First-principles data

Q: What does r²SCAN give for Sc4Pt5Al in #123?
A: The reflectance trough wavelength is 400 nm and the reflectivity at the dip wavelength is 20 %.

Task: estimate the r²SCAN result for La2YIn3 in P4/mmm.
Answer: reflectance trough wavelength 600 nm and reflectivity at the dip wavelength 58 %

Q: What does r²SCAN give for Ca2ScMgO in #123?
A: The reflectance trough wavelength is 450 nm and the reflectivity at the dip wavelength is 36 %.

Task: estimate the r²SCAN result for WFe2Pt in #119.
Answer: reflectance trough wavelength 720 nm and reflectivity at the dip wavelength 54 %

Task: estimate the r²SCAN result for GaGe2Si in #122.
Answer: reflectance trough wavelength 590 nm and reflectivity at the dip wavelength 15 %

Task: estimate the r²SCAN result for CaPdGe in #62.
Answer: reflectance trough wavelength 520 nm and reflectivity at the dip wavelength 31 %

Task: estimate the r²SCAN result for LiMgPtSn in #216.
Answer: reflectance trough wavelength 570 nm and reflectivity at the dip wavelength 6 %

Task: estimate the r²SCAN result for Sc2Zn3Ga3 in #47.
Answer: reflectance trough wavelength 700 nm and reflectivity at the dip wavelength 55 %

Q: What does r²SCAN give for CaLa2Mg3 in #123?
A: The reflectance trough wavelength is 440 nm and the reflectivity at the dip wavelength is 54 %.

Task: estimate the r²SCAN result for LaAgAuSn in #216.
Answer: reflectance trough wavelength 390 nm and reflectivity at the dip wavelength 39 %

Q: What does r²SCAN give for YMo2Si2C in #123?
A: The reflectance trough wavelength is 440 nm and the reflectivity at the dip wavelength is 42 %.

Q: What does r²SCAN give for La3InAl2 in #164?
A: The reflectance trough wavelength is 600 nm and the reflectivity at the dip wavelength is 55 %.

Q: What does r²SCAN give for RbPtPb in #12?
A: The reflectance trough wavelength is 560 nm and the reflectivity at the dip wavelength is 42 %.

Task: estimate the r²SCAN result for Sr2Ni4GeSi in #164.
Answer: reflectance trough wavelength 580 nm and reflectivity at the dip wavelength 43 %

Q: What does r2SCAN+rVV10 give for La5BiS4 in #12?
A: The reflectance trough wavelength is 610 nm and the reflectivity at the dip wavelength is 17 %.

Q: What does r²SCAN give for TiPd4Sn in #12?
A: The reflectance trough wavelength is 650 nm and the reflectivity at the dip wavelength is 53 %.

Q: What does r²SCAN give for YNi2Zn4 in P42/mnm?
A: The reflectance trough wavelength is 480 nm and the reflectivity at the dip wavelength is 52 %.

Task: estimate the r²SCAN result for HfZrSbP in P-3m1.
Answer: reflectance trough wavelength 460 nm and reflectivity at the dip wavelength 42 %

Task: estimate the r²SCAN result for SrRuIrGe2 in I-4m2.
Answer: reflectance trough wavelength 510 nm and reflectivity at the dip wavelength 38 %

Task: estimate the r²SCAN result for SrRuZnP in #129.
Answer: reflectance trough wavelength 400 nm and reflectivity at the dip wavelength 35 %

Task: estimate the r²SCAN result for BaSrIn2 in #123.
Answer: reflectance trough wavelength 630 nm and reflectivity at the dip wavelength 55 %

Q: What does r²SCAN give for Sr2PbGe2 in Cmmm?
A: The reflectance trough wavelength is 580 nm and the reflectivity at the dip wavelength is 37 %.

Task: estimate the r²SCAN result for Mg5Au2 in #72.
Answer: reflectance trough wavelength 700 nm and reflectivity at the dip wavelength 72 %

Q: What does r²SCAN give for La3Pt4Ge4 in #71?
A: The reflectance trough wavelength is 520 nm and the reflectivity at the dip wavelength is 36 %.